{"formula": "(001) B20 MnSi surface", "case": "4.5 Å film", "xc": "SevenNet-0 (machine-learned potential)", "surface energy γ [J/m^2]": 1.7}
{"formula": "(110) B2 PdCu surface", "sg": "Pm-3m", "case": "12.8 Å film", "xc": "WC", "remark": "doubtful: it includes the strain energy of another functional's geometry", "surface energy γ [J/m^2]": 1.7}
{"formula": "rutile TiO2", "sg": "P42/mnm", "case": "(101) surface, 7.5 Å film", "measured": "TiO2 (rutile, P42/mnm): mean surface energy 2.2 J/m² (calorimetry)", "xc": "DFT-PBE", "surface energy γ [J/m^2]": 1.1}
{"formula": "Ti3CuAl2", "sg": "P2/m", "case": "(001) surface, 6.8 Å film", "xc": "DFT-PBEsol", "remark": "doubtful: it includes the strain energy of another functional's geometry", "surface energy γ [J/m^2]": 2.0}
{"formula": "Ga3Al2Sb5", "sg": "I-4m2", "case": "(100) surface, 4.4 Å film", "xc": "PBE+D3(BJ)", "remark": "doubtful: it includes the strain energy of another functional's geometry", "surface energy γ [J/m^2]": 0.6}
{"formula": "(100) Ti8CN3 surface", "sg": "Cmmm", "case": "7.0 Å film", "xc": "PET-OMat-S (machine-learned potential)", "surface energy γ [J/m^2]": 2.1}
{"formula": "(100) Cd3SSe2 surface", "sg": "I-4m2", "case": "4.3 Å film", "xc": "DFT-PBEsol", "remark": "doubtful: it includes the strain energy of another functional's geometry", "surface energy γ [J/m^2]": 0.3}
{"formula": "Nb4N5", "sg": "I4/m", "case": "(001) surface, 8.6 Å film", "xc": "DFT-PBEsol", "remark": "doubtful: it includes the strain energy of another functional's geometry", "surface energy γ [J/m^2]": 1.6}